Calculated properties

Calculations on tetragonal ordered BeTe<sub>0.5</sub>Se<sub>0.5</sub> (I-42d) with r²SCAN yield a stiffness coefficient c<sub>11</sub> of 116 GPa, a stiffness coefficient c<sub>12</sub> of 44.2 GPa, a stiffness coefficient c<sub>13</sub> of 44.7 GPa, a stiffness coefficient c<sub>33</sub> of 116 GPa, a stiffness coefficient c<sub>44</sub> of 60.7 GPa and a stiffness coefficient c<sub>66</sub> of 60.3 GPa.
Calculations on triclinic C<sub>30</sub>H<sub>20</sub>Co<sub>2</sub>N<sub>6</sub>O<sub>8</sub> (P-1) with r2SCAN+rVV10 yield a stiffness coefficient c<sub>45</sub> of -3.2 GPa, a stiffness coefficient c<sub>46</sub> of -3.0 GPa and a stiffness coefficient c<sub>56</sub> of 3.9 GPa.
Calculations on orthorhombic BaPd (Cmcm) with r²SCAN yield a stiffness coefficient c<sub>11</sub> of 55.2 GPa, a stiffness coefficient c<sub>12</sub> of 23.9 GPa, a stiffness coefficient c<sub>13</sub> of 24.6 GPa, a stiffness coefficient c<sub>22</sub> of 44.0 GPa, a stiffness coefficient c<sub>23</sub> of 28.2 GPa and a stiffness coefficient c<sub>33</sub> of 51.3 GPa.
Calculations on CrFe2GaN (C2/m) with r²SCAN yield a stiffness coefficient c<sub>11</sub> of 240 GPa, a stiffness coefficient c<sub>12</sub> of 107 GPa, a stiffness coefficient c<sub>13</sub> of 55.9 GPa, a stiffness coefficient c<sub>22</sub> of 312 GPa, a stiffness coefficient c<sub>23</sub> of 60.5 GPa and a stiffness coefficient c<sub>33</sub> of 273 GPa.
With r²SCAN, we obtain for YRh3Ge2 (Imma) a stiffness coefficient c<sub>44</sub> of 93.1 GPa, a stiffness coefficient c<sub>55</sub> of 73.5 GPa and a stiffness coefficient c<sub>66</sub> of 76.9 GPa.
With r²SCAN, we obtain for Zr2Mn3Ni4 (C2/m) a stiffness coefficient c<sub>11</sub> of 210 GPa, a stiffness coefficient c<sub>12</sub> of 87.2 GPa, a stiffness coefficient c<sub>13</sub> of 85.6 GPa, a stiffness coefficient c<sub>22</sub> of 213 GPa, a stiffness coefficient c<sub>23</sub> of 103 GPa and a stiffness coefficient c<sub>33</sub> of 259 GPa.
With r²SCAN, we obtain for tetragonal PdCu<sub>4</sub>Zn<sub>4</sub> (I4/mmm) a stiffness coefficient c<sub>11</sub> of 216 GPa, a stiffness coefficient c<sub>12</sub> of 74.8 GPa, a stiffness coefficient c<sub>13</sub> of 130 GPa, a stiffness coefficient c<sub>33</sub> of 162 GPa, a stiffness coefficient c<sub>44</sub> of 76.7 GPa and a stiffness coefficient c<sub>66</sub> of 18.2 GPa.
Calculations on cubic NaSrRhH<sub>6</sub> (F-43m) with r²SCAN yield a stiffness coefficient c<sub>11</sub> of 75.3 GPa, a stiffness coefficient c<sub>12</sub> of 22.1 GPa and a stiffness coefficient c<sub>44</sub> of 24.4 GPa.
Calculations on monoclinic K2Cr2US6 (C2/m, #12) with r²SCAN yield a stiffness coefficient c<sub>46</sub> of 6.3 GPa.
With r²SCAN, we obtain for orthorhombic ordered Ta<sub>0.25</sub>Nb<sub>0.75</sub>W (Pmmm) a stiffness coefficient c<sub>11</sub> of 380 GPa, a stiffness coefficient c<sub>12</sub> of 177 GPa, a stiffness coefficient c<sub>13</sub> of 177 GPa, a stiffness coefficient c<sub>22</sub> of 342 GPa, a stiffness coefficient c<sub>23</sub> of 218 GPa and a stiffness coefficient c<sub>33</sub> of 343 GPa.
With r²SCAN, we obtain for Mn2RhSe4 (C2/m) a stiffness coefficient c<sub>44</sub> of 11.3 GPa, a stiffness coefficient c<sub>55</sub> of 32.9 GPa, a stiffness coefficient c<sub>66</sub> of 34.0 GPa, a stiffness coefficient c<sub>15</sub> of -10.3 GPa, a stiffness coefficient c<sub>25</sub> of 5.8 GPa and a stiffness coefficient c<sub>35</sub> of 10.1 GPa.
With r2SCAN+rVV10, we obtain for trigonal Ge<sub>2</sub>Sb<sub>2</sub>Se<sub>5</sub> (P-3m1) a stiffness coefficient c<sub>11</sub> of 85.3 GPa, a stiffness coefficient c<sub>12</sub> of 27.7 GPa, a stiffness coefficient c<sub>13</sub> of 20.0 GPa, a stiffness coefficient c<sub>33</sub> of 31.7 GPa, a stiffness coefficient c<sub>44</sub> of 23.2 GPa and a stiffness coefficient c<sub>14</sub> of -12.2 GPa.
Calculations on AgNb2Te4 (Pm) with r2SCAN+rVV10 yield a stiffness coefficient c<sub>44</sub> of 19.4 GPa, a stiffness coefficient c<sub>55</sub> of 13.8 GPa, a stiffness coefficient c<sub>66</sub> of 40.8 GPa, a stiffness coefficient c<sub>15</sub> of -1.3 GPa, a stiffness coefficient c<sub>25</sub> of -4.9 GPa and a stiffness coefficient c<sub>35</sub> of -6.6 GPa.
With r²SCAN, we obtain for HfMn6Si6 (P6/mmm) a stiffness coefficient c<sub>11</sub> of 362 GPa, a stiffness coefficient c<sub>12</sub> of 86.0 GPa, a stiffness coefficient c<sub>13</sub> of 68.5 GPa, a stiffness coefficient c<sub>33</sub> of 426 GPa and a stiffness coefficient c<sub>44</sub> of 114 GPa.
With r²SCAN, we obtain for orthorhombic Ge<sub>3</sub>O<sub>4</sub> (Pbam) a stiffness coefficient c<sub>44</sub> of 22.5 GPa, a stiffness coefficient c<sub>55</sub> of 51.2 GPa and a stiffness coefficient c<sub>66</sub> of 56.5 GPa.
With r2SCAN+rVV10, we obtain for triclinic Ag<sub>2</sub>PSe<sub>5</sub> (P1) a stiffness coefficient c<sub>24</sub> of 0.1 GPa, a stiffness coefficient c<sub>25</sub> of -2.2 GPa, a stiffness coefficient c<sub>26</sub> of -6.2 GPa, a stiffness coefficient c<sub>34</sub> of 0.4 GPa, a stiffness coefficient c<sub>35</sub> of -4.8 GPa and a stiffness coefficient c<sub>36</sub> of -0.9 GPa.